* substrate-free ZrO₂ film 8 cation layers thick, cut parallel to the (111) plane of the cubic Fm-3m crystal, adsorbates: none, symmetry: constrained: r²SCAN+rVV10 (remark: not checked against measurements; keeps its phase only while its symmetry is held; the k-mesh can miss a band edge) ionisation energy (mean of both faces) 7.20 eV, electron affinity (mean of both faces) 3.23 eV, calculated band gap (counting any surface states) 3.97 eV